DFT-r2SCAN predicts that Ca₈AlSn₂ in Immm has an average interband dielectric loss factor ε″ over the 800–2500 nm band of 16.
DFT-r2SCAN predicts that SrCaAs₂O₇ in P-1 has a rate of change of the band gap with pressure of 45.3 meV/GPa, a calculated slope of E_g versus the natural logarithm of volume of -2.94 eV, a calculated slope of the minimum direct gap vs. ln(V/V_0) of -2.89 eV and a K of 64.9 GPa.
r2SCAN+rVV10 predicts that SiP in R-3m has a B/G of 1.30, a longitudinal wave speed c_L of 6.03 km/s, a transverse elastic wave velocity v_t of 3.71 km/s, a mean sound speed of 4.09 km/s, a Debye characteristic temperature of 445 K and a κ_min of 1.0 W/(m·K).
DFT-r2SCAN gives MgCuAu₄Zn₂ in R-3m a bare conduction-electron plasma energy E_p of 7.93 eV, a lowest principal unscreened plasma frequency of 6.87 eV, a LSPR quality factor −ε′/ε″ (λ = 633 nm) of 1.7, a total solar absorptance of an opaque surface of 19 %, a visible transmittance T_vis at a film thickness of 10 nm of 33 % and a bandwidth of hyperbolic dispersion of 0.00 eV.
DFT-r2SCAN predicts that FePt₂ in Immm has a CIELAB lightness L* of 84, a colour parameter a* of 0.00, a b* coordinate in CIELAB colour space of 0.00 and a chroma C* of 0.00.
DFT-r2SCAN gives YIr3B4 in P63/m an Y 4d PDOS at E_F (states/eV/Y atom) of 0.12, an Ir 5d PDOS at E_F (states/eV/Ir atom) of 0.16 and a B 2p PDOS at E_F (states/eV/B atom) of 0.051.
DFT-r2SCAN predicts that CaPt₂Al in P6₃/mmc has an imaginary part of the interband dielectric function at 3 eV of 7.1 and an imaginary part of the interband dielectric function at 5 eV of 4.8.
r2SCAN shifted to the HSE06 gap predicts that Ti₂NiPdSn₂ in Pm has a refractive index at 589 nm in a direction 27° from the a axis of 4.70, a 589 nm refractive index for polarization 17° off the c-axis of 4.81 and an index of refraction along b at a wavelength of 589 nm of 4.92.